Calculated properties

* Al2CuNi3Ti2 (P3m1), Pd-on-Ni substitution (next to 3 Al, 1 Cu, 3 Ni and 4 Ti), 1 out of 12: GAM (remark: doubtful: it includes the strain energy of another functional's geometry) substitution energy E_sub 0.3 eV
* CuAu-type copper indium sulfide, Hf-on-In substitution, 1 out of 8: MACE-MPA-0 (machine-learned potential) substitution energy E_sub -1.7 eV
* PtCaRa2O6 (Fm-3m), neutral O self-interstitial, calculated in a cell of 40 atoms: LDA N(E) within ~0.4 eV of E_F 0.615 states/eV per atom
* (1 0 0) Pd2LaSb2 surface (P4/nmm), 4.6 Å thin film: GGA-PBEsol theoretical band gap 0.0 eV [experiment: bulk Pd2LaSb2 (CaBe2Ge2 type, P4/nmm): band gap 0 eV (a metal, no gap)]
* Zn2Hg2MgTe5 (I-4m2), Al-on-Mg substitution, 1 out of 5: HSE06 (remark: doubtful: it includes the strain energy of another functional's geometry) substitution energy E_sub 1.9 eV
* HfTa4C2N2 (C2/m): SG4 mean atomic volume 12 Å³ per atom
* (11-20) HfSc3C2S2 surface (P3m1), 8.5 Å thin film: r²SCAN N(E) within ~0.2 eV of E_F 0.251 states/eV per atom
* Ga2AuZr (P4/mmm), neutral Ga vacancy, calculated in a cell of 32 atoms: r2SCAN+SOC N(E) within ~0.4 eV of E_F 0.413 states/eV per atom
* Sn2Pb3S2Te3 (Cm): rev-vdW-DF2 (remark: doubtful: the gap is so narrow that the bands may be crossed or inverted) theoretical band gap 0.1 eV
* CdBa2H6 (I4/mmm): PBEsol+D3(BJ) theoretical largest spacing between adjacent energy levels near the Fermi level 1.111 eV, theoretical occupied-unoccupied gap 1.111 eV
* tungsten diarsenide (C2/m), Cl-on-As substitution (8-fold site), 1 out of 24: PET-MAD-S 1.6 (machine-learned potential) substitution energy E_sub 1.3 eV
* CuInW2O8 (P2), neutral W interstitial, 24-atom cell: r²SCAN total spin moment per cell 2 μB